CrVC [P$\bar{3}$1m, No. 162] by SevenNet-l3i5 (machine-learned potential) -> volume per atom 10.5 Å³ per atom
PtAgKF$_{6}$ [P312, No. 149] by PBEsol -> Hill-averaged shear modulus G$_{H}$ 8.31 GPa, Hill Young's modulus E$_{H}$ 22.34 GPa, elastic stiffness coefficient c$_{11}$ 52.16 GPa, elastic stiffness coefficient c$_{12}$ 37.48 GPa, elastic stiffness coefficient c$_{13}$ 16.65 GPa
C$_{26}$H$_{12}$Cl$_{4}$GaTe$_{14}$ [P2$_{1}$/m, No. 11] by PET-OMAD-S (machine-learned potential) (remark: doubtful: it includes the strain energy of another functional's geometry) -> heat of formation 0.32 eV atom⁻¹
ordered Mg$_{0.75}$Hg$_{0.25}$TiN$_{2}$ [P1, No. 1] by PET-MAD-S 1.6 (machine-learned potential) -> minimum optical phonon frequency ω$_{min}$ at the Γ point (imaginary modes negative) 76.64 1/cm
Ni$_{3}$Si$_{4}$ [C2/m, No. 12], +2.4% biaxial strain in the (010) plane by r2SCAN (remark: doubtful: the k-mesh, or the interpolation on it, may be too coarse) -> near-Fermi-level density of states (DOS, window half-width ≈ 0.2 eV) 0.309 states/eV per atom
Pd$_{8}$W [I4/mmm, No. 139] by LDA -> near-Fermi-level density of states (DOS, window half-width ≈ 0.2 eV) 0.797 states/eV per atom
ordered In$_{0.875}$Ga$_{0.125}$Sb$_{0.625}$As$_{0.375}$ [P3m1, No. 156], at 2 GPa by HSE06 -> calculated band gap E$_{g}$ 0.00 eV
Hf5S4 [I4/m] by r2SCAN -> volume per atom 19.6 Å³ per atom